Simulation summary

Q: What does PET-OMat-S (machine-learned potential) give for tetragonal In2S2Te (I4/mmm) (remark: doubtful: it relaxed to a cell whose proportions differ from the given one's by over 8%; without LO-TO splitting)?
A: The highest zone-center phonon is 217 cm⁻¹.

Task: estimate the PET-MAD-S 1.6 (machine-learned potential) result for Y6InGaC2 (Fm-3m).
Answer: shear modulus (Hill average) 63.51 GPa, Young's modulus (Hill average) 153.6 GPa, elastic constant C11 179.2 GPa, elastic constant C12 42.30 GPa, elastic constant C44 60.41 GPa and Poisson's ratio (Hill average) 0.209

Task: estimate the DFT-PBEsol result for orthorhombic SiO2 (Ama2) (under biaxial strain of +1% in the (100) plane).
Answer: calculated band gap 5.63 eV
In experiments on unstrained SiO2 (amorphous, fused silica), the band gap is 9.0 eV (298 K).

Task: estimate the DFT-r2SCAN result for RbLiTa2O6 (R32) (on the lattice of KLiTa2O6).
Answer: hole mass (harmonic mean over directions) 1.854 m_e